Simulation summary

Formula  Case  Theory  Remark  Result
bare W(110) surface  reaction [C6H5N]H* + LaCp3 → [C6H5N]La(C5H5)2* + CpH (LaCp3 = tris(cyclopentadienyl)lanthanum) at a full inhibitor layer of aniline (bound by aniline → C6H6N* + ½ H2; 2.7 per nm²), A = 1.48 nm² per cell  r2SCAN+rVV10  not checked against measurements  transition-state energy referenced to the reactants at infinite separation 0.41 eV; activation barrier relative to the adsorbed state 1.64 eV; reaction energy before product desorption, relative to the separated reactants -0.17 eV; overall reaction energy, separated reactants to separated products 0.57 eV
a-Al$_2$O$_3$ with a surface OH coverage of 7.2 per nm²  reaction O-H* + MoO2Cl2 → O-MoO2Cl* + HCl at a full inhibitor layer of octylphosphonic acid (bound by OctPO3H2 → OctPO3H2*; 4.5 per nm²), less one molecule per cell,, A = 1.11 nm² per cell  optB88-vdW//r2SCAN+rVV10  not checked against measurements; from a constrained structure, not a true saddle; one patch of a glass that a learned potential made; the reference layer relaxed to a lower form; the slab has a lower form; the top may be a constrained point on the way into the layer  transition-state energy referenced to the reactants at infinite separation 0.16 eV
bare TiN(100) slab  reaction [C5H7N2]* + Ru(tmm)(CO)3 → [C5H7N2]Ru(tmm)(CO)2* + CO (Ru(tmm)(CO)3 = tricarbonyl(trimethylenemethane)ruthenium) at a full inhibitor layer of 1,3-dimethylimidazol-2-ylidene (bound by IMe → C5H7N2* + ½ H2; 3.4 per nm²), A = 1.78 nm² per cell  r2SCAN+rVV10  not checked against measurements; from a constrained structure, not a true saddle  transition-state energy referenced to the reactants at infinite separation 3.35 eV
aminated m-HfO$_2$(001) with 3.8 bridging NH$_2$/nm² and 3.8 bridging OH/nm²  reaction [C6H5N]H* + HfCl4 → [C6H5N]HfCl3* + HCl at a full inhibitor layer of aniline (bound by aniline + NH2* → C6H6N* + NH3; 3.8 per nm²), less one molecule per cell,, A = 1.06 nm² per cell  HSE06-D3(BJ)//r2SCAN+rVV10  not checked against measurements; from a constrained structure, not a true saddle; the slab has a lower form; the true top may be higher  transition-state energy referenced to the reactants at infinite separation -0.74 eV; activation barrier relative to the adsorbed state 1.50 eV
bare Ru(0001)  reaction Hf(NMe2)4 → Hf(NMe2)3* + NMe2* (Hf(NMe2)4 = tetrakis(dimethylamido)hafnium) at a full inhibitor layer of CF3C2H4SH (bound by CF3C2H4SH → C3H4SF3* + ½ H2; 5.7 per nm²), less one molecule per cell,, 1.57 nm² cell  rev-vdW-DF2//r2SCAN+rVV10  not checked against measurements; a surface atom is drawn up, over an unknown barrier; from a constrained structure, not a true saddle; the reference layer relaxed to a lower form  transition-state energy referenced to the reactants at infinite separation 6.35 eV; activation barrier relative to the adsorbed state 6.77 eV; E$_{TS}$(inhibited) − E$_{TS}$(uninhibited), each at its best site 8.90 eV
a-SiO$_2$ with a surface OH coverage of 4.1 per nm²  reaction O-H* + RuCpEt(CO)2 → O-RuEt(CO)2* + CpH (RuCpEt(CO)2 = dicarbonyl(cyclopentadienyl)(ethyl)ruthenium) at a full inhibitor layer of bis(dimethylamino)dimethylsilane (bound by SiMe2(NMe2)2 + H* → SiC4H12N* + C2H7N; 2.1 per nm²), A = 1.45 nm² per cell  r2SCAN+rVV10  not checked against measurements; an unconfirmed saddle; one patch of a glass that a learned potential made; the slab has a lower form  transition-state energy referenced to the reactants at infinite separation 1.60 eV; activation barrier relative to the adsorbed state 2.38 eV; E$_{TS}$(inhibited) − E$_{TS}$(uninhibited), each at its best site 1.11 eV
bare Cu(111)  reaction Mn(EtCp)2 → C14H17Mn* + H* (by C-H scission; Mn(EtCp)2 = bis(ethylcyclopentadienyl)manganese), 0.88 nm² cell  rev-vdW-DF2//r2SCAN+rVV10  r2SCAN+rVV10 missed its lab check on barriers; crowded by its periodic images; the gas's spin state is unsure  transition-state energy referenced to the reactants at infinite separation -1.55 eV
amorphous Si$_3$N$_4$ surface with 4.3 NH$_2$ nm⁻² and 4.3 NH nm⁻²  reaction [C7H5O2]* + Hf(NMe2)4 → NMe2* + [C7H5O2]Hf(NMe2)3 (Hf(NMe2)4 = tetrakis(dimethylamido)hafnium) at a full inhibitor layer of benzoic acid (bound by PhCOOH + NH2* → C7H5O2* + NH3; 4.3 per nm²), less one molecule per cell,, A = 1.16 nm² per cell  HSE06-D3(BJ)//r2SCAN+rVV10  not checked against measurements; from a constrained structure, not a true saddle; its edge-sharing tetrahedra may be unusually reactive; one patch of a glass that a learned potential made; the slab has a lower form  transition-state energy referenced to the reactants at infinite separation 3.90 eV; activation barrier relative to the adsorbed state 4.73 eV
bare Co(0001)  reaction Hf(NMe2)4 → C8H23HfN4* + H* (by C-H scission; Hf(NMe2)4 = tetrakis(dimethylamido)hafnium) at a full inhibitor layer of butanal (bound by butanal → C4H7O* + ½ H2; 6.1 per nm²), 1.47 nm² cell  rev-vdW-DF2//r2SCAN+rVV10  not checked against measurements; a structure isn't fully relaxed; from a constrained structure, not a true saddle; the inhibitors move aside, over an unknown barrier  transition-state energy referenced to the reactants at infinite separation 4.88 eV; activation barrier relative to the adsorbed state 5.39 eV
amorphous WO$_3$ with 4.1 OH/nm² (model of the native oxide on W)  reaction MoCl5 → MoCl4* + Cl* at a full inhibitor layer of ethanol (bound by EtOH + OH* → C2H5O* + H2O; 3.4 per nm²), less one molecule per cell,, A = 1.46 nm² per cell  r2SCAN+rVV10  not checked against measurements; a lower path may exist; one patch of a glass that a learned potential made; the top may be a constrained point on the way into the layer  transition-state energy referenced to the reactants at infinite separation -0.72 eV; activation barrier relative to the adsorbed state 0.34 eV; E$_{TS}$(inhibited) − E$_{TS}$(uninhibited), each at its best site 0.02 eV
wurtzite CoO(0001) with 5.7 bridging OH per nm² (a model of cobalt's native oxide)  reaction O-H* + HfCl4 → O-HfCl3* + HCl at a full inhibitor layer of (dimethylamino)trimethylsilane (bound by SiMe3(NMe2) + H* → SiC3H9* + C2H7N; 2.8 per nm²), less one molecule per cell,, 1.40 nm² cell  rev-vdW-DF2//r2SCAN+rVV10  not checked against measurements; from a constrained structure, not a true saddle; the products lie above the transition state; this method nearly closes the oxide's gap  transition-state energy referenced to the reactants at infinite separation -2.13 eV; E$_{TS}$(inhibited) − E$_{TS}$(uninhibited), each at its best site -0.07 eV
native-oxide model for ruthenium consisting of a disordered RuO$_2$ layer on Ru(0001) with 3.8 OH per square nanometre  reaction O-H* + MoO2Br2 → O-MoO2Br* + HBr, A = 1.57 nm² per cell  r2SCAN+rVV10  this method missed its lab check on barriers; one patch of a glass that a learned potential made  transition-state energy referenced to the reactants at infinite separation -1.20 eV
a-MoO$_3$ with 4.1 OH/nm² (Mo native oxide model)  reaction [C5H4N]H* + Ru(EtCp)2 → [C5H4N]Ru(EtCp)* + EtCpH (Ru(EtCp)2 = bis(ethylcyclopentadienyl)ruthenium) at a full inhibitor layer of pyridine (bound by pyridine → C5H4N* + H*; 2.0 per nm²), less one molecule per cell,, A = 1.46 nm² per cell  optB88-vdW//r2SCAN+rVV10  not checked against measurements; a structure isn't fully relaxed; from a constrained structure, not a true saddle; one patch of a glass that a learned potential made  transition-state energy referenced to the reactants at infinite separation 1.87 eV; activation barrier relative to the adsorbed state 3.05 eV
bare cubic TaN(100), distorted  reaction Ru(acac)3 → Ru(acac)2* + acac* (Ru(acac)3 = tris(acetylacetonato)ruthenium), 1.54 nm² cell  r2SCAN+rVV10  this method missed its lab check on barriers; a structure isn't fully relaxed; from a constrained structure, not a true saddle; the ideal slab's distortion is peculiar to this cell  transition-state energy referenced to the reactants at infinite separation -6.32 eV
bare W$_2$N(001) with the tetragonal β-Mo$_2$N structure  reaction Ru(tmm)(CO)3 → Ru(tmm)(CO)2* + CO* (Ru(tmm)(CO)3 = tricarbonyl(trimethylenemethane)ruthenium), A = 1.46 nm² per cell  RPBE//r2SCAN+rVV10  r2SCAN+rVV10 missed its lab check on barriers; an unconfirmed saddle; its electronic state is in doubt; the saddle may be that of another motion; the slab has a lower form  transition-state energy referenced to the reactants at infinite separation -0.65 eV